copper aluminum selenide (CuAlSe2) (space group P4_2/m, no. 84), (101) surface plane, terminated by Se over AlSe
functional: r2SCAN+rVV10
calculated gap at face: 2.31 eV

double perovskite CaBa2TeO6, (110) surface plane, terminated by 2 O over Ba2CaTeO2
functional: DFT (r2SCAN)
calculated gap at face: 3.01 eV

dicopper oxide (Cu2O) (space group Cmcm, no. 63), (021) surface plane, terminated by a half-occupied layer of Cu over Cu and O
functional: DFT (r2SCAN)
calculated gap at face: 0.10 eV

SnCa2Se3 (space group P-3m1, no. 164), (10-11) surface plane, terminated by a half-occupied layer of Sn over Se
functional: r2SCAN+rVV10
calculated gap at face: 1.61 eV

InKTe2 (space group I4/mcm, no. 140), (110) surface plane, terminated by a half-occupied layer of K over Te
functional: r2SCAN+rVV10
calculated gap at face: 1.31 eV

Li2La2Ti3O10 (space group I4/mmm), (101) surface, ending in half a plane of O over La
functional: DFT (r2SCAN)
calculated gap at face: 2.57 eV

Ir2La5O12 (space group C2/m, no. 12), (11-2) surface plane, terminated by O over IrO4
functional: DFT (r2SCAN)
calculated gap at face: 0.00 eV

NaPr2IrO6 (space group P21/c), (010) surface, ending in O over O
functional: DFT (r2SCAN)
remark: 4f levels left out
calculated gap at face: 0.22 eV